Calculated properties

We ran PBEsol on a nitrogen dopant on an oxygen site (N<sub>O</sub>) (site 5 of 7) in monoclinic LaTi<sub>3</sub>O<sub>7</sub> (P2<sub>1</sub>/m) (sublattice concentration 1/28) and found that its substitution energy E<sub>sub</sub> is 2.63 eV.
When neutral iridium on the nickel site (Ir<sub>Ni</sub>) in tetragonal RuIr<sub>6</sub>Ni (P4/mmm) (32 atoms/cell) is calculated with optPBE-vdW, the density of states N(E) averaged over approximately E<sub>F</sub> ± 0.4 eV is 1.006 states/eV per atom.
When the (100) surface of GeSiC (I-4m2) (5.0 Å film) is calculated with HSE06 (remark: doubtful), the density of states N(E) averaged over approximately E<sub>F</sub> ± 0.2 eV is 0.194 states/eV per atom.
When tetragonal Ca<sub>2</sub>CdSbBr<sub>3</sub> (P4/mmm) is calculated with LDA, the density of states N(E) averaged over approximately E<sub>F</sub> ± 0.4 eV is 0.163 states/eV per atom.